AlV₃C₂ [P6₃/mmc]
functional: r2SCAN meta-GGA
electron–phonon coupling constant times mean square phonon energy (r2SCAN, including any spin–orbit correction): 735 meV²
ω_log (r2SCAN, with any SOC correction): 41.6 meV
pair-breaking current density in the absence of defects: 0.00 MA/cm²

Ca2Pd3 [Immm]
functional: r2SCAN meta-GGA
electron–phonon coupling constant times mean square phonon energy (r2SCAN, including any spin–orbit correction): 31 meV²
ω_log (r2SCAN, with any SOC correction): 11.5 meV

InBa [Cmcm]
functional: r2SCAN meta-GGA
electron–phonon coupling constant times mean square phonon energy (r2SCAN, including any spin–orbit correction): 22 meV²
ω_log (r2SCAN, with any SOC correction): 7.9 meV
pair-breaking current density in the absence of defects: 0.00 MA/cm²

Y4GaS3 [I4/mmm]
functional: r2SCAN meta-GGA
electron–phonon coupling constant times mean square phonon energy (r2SCAN, including any spin–orbit correction): 107 meV²
ω_log (r2SCAN, with any SOC correction): 20.0 meV

HgLa₃O [Imma]
functional: Eliashberg theory (on r²SCAN's linear response, with PBEsol's spin-orbit correction)
electron–phonon coupling constant times mean square phonon energy (r2SCAN, including any spin–orbit correction): 111 meV²
ω_log (r2SCAN, with any SOC correction): 8.9 meV

Cu2TiAl [Fm-3m]
functional: r2SCAN meta-GGA
electron–phonon coupling constant times mean square phonon energy (r2SCAN, including any spin–orbit correction): 128 meV²
logarithmically averaged phonon energy ħω_log: 16.9 meV

GaTi₂Ge₃ [Amm2]
functional: r2SCAN meta-GGA
electron–phonon coupling constant times mean square phonon energy (r2SCAN, including any spin–orbit correction): 131 meV²
ω_log (r2SCAN, with any SOC correction): 20.8 meV
pair-breaking current density in the absence of defects: 0.00 MA/cm²

Rh₃YSi₂ [Imma]
functional: r2SCAN meta-GGA
electron–phonon coupling constant times mean square phonon energy (r2SCAN, including any spin–orbit correction): 85 meV²
ω_log (r2SCAN, with any SOC correction): 14.7 meV

Cd₈Pt₄Na [I4/mmm]
functional: Eliashberg theory (on r²SCAN's linear response, with PBEsol's spin-orbit correction)
electron–phonon coupling constant times mean square phonon energy (r2SCAN, including any spin–orbit correction): 41 meV²
logarithmically averaged phonon energy ħω_log: 7.0 meV

Ta4SiC2 [Cmcm]
functional: Eliashberg theory (on r²SCAN's linear response, with PBEsol's spin-orbit correction)
electron–phonon coupling constant times mean square phonon energy (r2SCAN, including any spin–orbit correction): 460 meV²
ω_log (r2SCAN, with any SOC correction): 18.0 meV

CsCl-type AlNi
functional: r2SCAN meta-GGA
electron–phonon coupling constant times mean square phonon energy (r2SCAN, including any spin–orbit correction): 159 meV²
ω_log (r2SCAN, with any SOC correction): 20.2 meV

Cu7Ag [Pmmm]
functional: r2SCAN meta-GGA
electron–phonon coupling constant times mean square phonon energy (r2SCAN, including any spin–orbit correction): 49 meV²
ω_log (r2SCAN, with any SOC correction): 16.6 meV

SrAuIn3 [I4mm]
functional: Eliashberg theory (on r²SCAN's linear response, with PBEsol's spin-orbit correction)
electron–phonon coupling constant times mean square phonon energy (r2SCAN, including any spin–orbit correction): 48 meV²
ω_log (r2SCAN, with any SOC correction): 8.1 meV

Sc₈N₅ [R3̄m]
functional: r2SCAN meta-GGA
electron–phonon coupling constant times mean square phonon energy (r2SCAN, including any spin–orbit correction): 495 meV²
ω_log (r2SCAN, with any SOC correction): 33.3 meV

InZr [P4/mmm]
functional: r2SCAN meta-GGA
electron–phonon coupling constant times mean square phonon energy (r2SCAN, including any spin–orbit correction): 92 meV²
ω_log (r2SCAN, with any SOC correction): 14.2 meV

Sc₃GeS₂ [Immm]
functional: r2SCAN meta-GGA
electron–phonon coupling constant times mean square phonon energy (r2SCAN, including any spin–orbit correction): 182 meV²
ω_log (r2SCAN, with any SOC correction): 25.4 meV

Bi₂NiZr₆ [P6̄2m]
functional: Eliashberg theory (on r²SCAN's linear response, with PBEsol's spin-orbit correction)
electron–phonon coupling constant times mean square phonon energy (r2SCAN, including any spin–orbit correction): 123 meV²
ω_log (r2SCAN, with any SOC correction): 14.1 meV

BiY₃Se₂ [P3̄m1]
functional: Eliashberg theory (on r²SCAN's linear response, with PBEsol's spin-orbit correction)
electron–phonon coupling constant times mean square phonon energy (r2SCAN, including any spin–orbit correction): 90 meV²
logarithmically averaged phonon energy ħω_log: 11.5 meV

InZr₃N [Cmcm]
functional: r2SCAN meta-GGA
electron–phonon coupling constant times mean square phonon energy (r2SCAN, including any spin–orbit correction): 225 meV²
logarithmically averaged phonon energy ħω_log: 19.0 meV

Rh₇Ti₄Ge₆ [Im3̄m]
functional: r2SCAN meta-GGA
electron–phonon coupling constant times mean square phonon energy (r2SCAN, including any spin–orbit correction): 99 meV²
logarithmically averaged phonon energy ħω_log: 13.5 meV

In₃SbTe₂ [Immm]
functional: Eliashberg theory (on r²SCAN's linear response, with PBEsol's spin-orbit correction)
electron–phonon coupling constant times mean square phonon energy (r2SCAN, including any spin–orbit correction): 51 meV²
ω_log (r2SCAN, with any SOC correction): 9.6 meV

ZrSc₃N₃ [I4̄3m]
functional: r2SCAN meta-GGA
electron–phonon coupling constant times mean square phonon energy (r2SCAN, including any spin–orbit correction): 425 meV²
logarithmically averaged phonon energy ħω_log: 30.4 meV

ZnRh₅Sc₂B₂ [P4/mbm]
functional: r2SCAN meta-GGA
electron–phonon coupling constant times mean square phonon energy (r2SCAN, including any spin–orbit correction): 276 meV²
logarithmically averaged phonon energy ħω_log: 19.6 meV

Ga₃CuLi₄ [P4̄m2]
functional: r2SCAN meta-GGA
electron–phonon coupling constant times mean square phonon energy (r2SCAN, including any spin–orbit correction): 228 meV²
ω_log (r2SCAN, with any SOC correction): 19.1 meV

Al₄Nb₂Zr [I4/mmm]
functional: r2SCAN meta-GGA
electron–phonon coupling constant times mean square phonon energy (r2SCAN, including any spin–orbit correction): 73 meV²
ω_log (r2SCAN, with any SOC correction): 20.8 meV

Sc3Ni4As4 [Immm]
functional: r2SCAN meta-GGA
electron–phonon coupling constant times mean square phonon energy (r2SCAN, including any spin–orbit correction): 105 meV²
ω_log (r2SCAN, with any SOC correction): 17.4 meV

CuTiSi [Pnma]
functional: r2SCAN meta-GGA
electron–phonon coupling constant times mean square phonon energy (r2SCAN, including any spin–orbit correction): 218 meV²
ω_log (r2SCAN, with any SOC correction): 23.7 meV

Sn₄As₃ [R3̄m]
functional: Eliashberg theory (on r²SCAN's linear response, with PBEsol's spin-orbit correction)
electron–phonon coupling constant times mean square phonon energy (r2SCAN, including any spin–orbit correction): 93 meV²
ω_log (r2SCAN, with any SOC correction): 11.3 meV

Zr2TaC2 [C2/c]
functional: Eliashberg theory (on r²SCAN's linear response, with PBEsol's spin-orbit correction)
electron–phonon coupling constant times mean square phonon energy (r2SCAN, including any spin–orbit correction): 656 meV²
logarithmically averaged phonon energy ħω_log: 30.0 meV

GaV₂C MAX phase
functional: r2SCAN meta-GGA
electron–phonon coupling constant times mean square phonon energy (r2SCAN, including any spin–orbit correction): 541 meV²
logarithmically averaged phonon energy ħω_log: 31.2 meV

In₉Co₂Sr [P6/mmm]
functional: r2SCAN meta-GGA
electron–phonon coupling constant times mean square phonon energy (r2SCAN, including any spin–orbit correction): 28 meV²
ω_log (r2SCAN, with any SOC correction): 9.5 meV
μ₀H_c(0 K): 0 mT

ThCr2Si2-type Co₂ScSi₂
functional: r2SCAN meta-GGA
electron–phonon coupling constant times mean square phonon energy (r2SCAN, including any spin–orbit correction): 210 meV²
ω_log (r2SCAN, with any SOC correction): 26.9 meV